First-principles data

Calculations on the (010) monoclinic AlK₃O₃ surface (space group C2/m) with DFT-r2SCAN (remark: perhaps lowered by a distortion) yield a surface energy of 0.54 J m⁻².

With r2SCAN+rVV10, we obtain for the (103) tetragonal Th₂CAs surface (space group I4̄2d) a surface energy of 1.46 J m⁻².

Calculations on the (001) tetragonal Ce₂LiKO₅ surface (space group I4/mcm) with DFT-r2SCAN yield a surface energy of 0.86 J m⁻².

With DFT-r2SCAN, we obtain for the (001) surface of FeIr2Zn2 (space group I4/mmm) a surface energy of 1.02 J m⁻².

With r2SCAN+U, we obtain for the (10-11) surface of Ba10Ni5Ta4O30 (space group R-3m) (no spin) a surface energy of 0.89 J m⁻².

Calculations on the (012) surface of LiSr4BiTe3 (space group Pmmn) with DFT-r2SCAN yield a surface energy of 0.51 J m⁻².

With DFT-r2SCAN, we obtain for the (101̄1) rhombohedral Cu₅Ir₉Ni₄Mg₂ surface (space group R3m) a surface energy of 1.91 J m⁻².

Calculations on the (101̄1) trigonal NaGe₁₀MoTe₈Se₄ surface (space group P3m1) with DFT-r2SCAN yield a surface energy of 0.28 J m⁻².

Calculations on the (130) surface of Ca4SiS2 (space group Cmcm) with DFT-r2SCAN yield a surface energy of 0.55 J m⁻².

With DFT-r2SCAN, we obtain for the (100) cubic Nb₄Ti₃Mg₂N₉ surface (space group Fm3̄m) a surface energy of 1.31 J m⁻².

With DFT-r2SCAN, we obtain for the (111) orthorhombic NiZr₃ surface (space group Cmcm) (ISPIN = 1) (remark: perhaps lowered by a distortion) a surface energy of 1.65 J m⁻².

With DFT-r2SCAN, we obtain for the (101̄1) rhombohedral Y₂LaB₆ surface (space group R3̄m) a surface energy of 1.36 J m⁻².

With DFT-r2SCAN, we obtain for the (0001) hexagonal Mo₂Ti₃SiC₄ surface (space group P6₃/mmc) a surface energy of 1.91 J m⁻².

With r2SCAN+rVV10, we obtain for the (011) orthorhombic In₃CsBr₆ surface (space group Pnnm) (remark: may be polar) a surface energy of 0.26 J m⁻².

With DFT-r2SCAN, we obtain for the (001) monoclinic ReTa₆La₄Rb₄SbO₂₈ surface (space group Cm) (remark: may be polar) a surface energy of 0.92 J m⁻².

With DFT-r2SCAN, we obtain for the (011̄5) rhombohedral Ba₂TiO₆Te surface (space group R3) a surface energy of 0.61 J m⁻².

With DFT-r2SCAN, we obtain for the (001) GaCsS₂-mC64 surface (space group C2/c) a surface energy of 0.21 J m⁻².

Calculations on the (101̄1) rhombohedral NbInO₃ surface (space group R3m) with r2SCAN+rVV10 yield a surface energy of 0.61 J m⁻².

With DFT-r2SCAN, we obtain for the (100) surface of Li4Cu2SbP (space group Pmn21) a surface energy of 0.39 J m⁻².

Calculations on the (311) surface of half-Heusler ZrNiGe (space group F-43m) (no spin) with r2SCAN+rVV10 (remark: may be polar) yield a surface energy of 2.57 J m⁻².

Calculations on the (100) monoclinic V₂Ca₄O₉ surface (space group P2₁/m) with r2SCAN+U yield a surface energy of 0.50 J m⁻².

With DFT-r2SCAN, we obtain for the (211) cubic Al₆Ba₄O₁₂Te surface (space group I4̄3m) a surface energy of 1.23 J m⁻².

Calculations on the (100) surface of Ni7RhAs7Se8S (space group P1) with DFT-r2SCAN yield a surface energy of 0.44 J m⁻².

Calculations on the (112̄6) rhombohedral V₄Ba₇O₁₇ surface (space group R3̄m) with DFT-r2SCAN (remark: perhaps lowered by a distortion) yield a surface energy of 0.53 J m⁻².

With DFT-r2SCAN, we obtain for the (311) cubic Cu₄ThLi surface (space group F4̄3m) a surface energy of 1.37 J m⁻².

With r2SCAN+U, we obtain for the (112) orthorhombic Al₂Ni₅O₈ surface (space group Immm) (remark: may be polar) a surface energy of 1.90 J m⁻².

Calculations on the (021) orthorhombic Pt₅Mg₃B surface (space group Pmc2₁) with DFT-r2SCAN yield a surface energy of 1.61 J m⁻².

Calculations on the (11-20) surface of YTh2 (space group P6/mmm) with DFT-r2SCAN yield a surface energy of 1.16 J m⁻².

Calculations on the (110) tetragonal BeHg₃Se₄ surface (space group I4̄2m) with r2SCAN+rVV10 yield a surface energy of 0.38 J m⁻².

Calculations on the (111) cubic NiCo₇Si₁₆ surface (space group Fm3̄m) (ISPIN = 1) with DFT-r2SCAN yield a surface energy of 1.66 J m⁻².

With DFT-PBEsol, we obtain for the (031) orthorhombic Ti₅Ge₄ surface (space group Pnma) a surface energy of 1.97 J m⁻².

With DFT-r2SCAN, we obtain for the (202̄1) trigonal B₆AsP₅ surface (space group P31m) (remark: may be polar) a surface energy of 2.30 J m⁻².